| Crystal | Symmetry | Case | Method | low-frequency dielectric constant | measured |
|---|---|---|---|---|---|
| Na2LaYTe4 | P2/m | - | r2SCAN | 14 | - |
| tetragonal SZO | #140 | - | r2SCAN+D3(BJ)-ATM | 42 | SrZrO3 (perovskite, Pnma): static permittivity 30 (ceramic) |
| GaAlSSe2 | Cc | - | PBEsol | 10 | - |
| monoclinic InScK2O4 | #10 | constrained to the K2TlInO4 lattice | r2SCAN | 20 | - |
| triclinic K6B2AsP3 | #1 | - | PBEsol | 10 | - |
| trigonal AlGeO3 | #162 | - | r2SCAN | 8 | - |
| tetragonal PdCs2H4 | #136 | +3.6% [001] uniaxial strain, lateral dimensions fixed | r2SCAN | 6 | - |
| rhombohedral SrB2HfO6 | #167 | - | r2SCAN | 10 | - |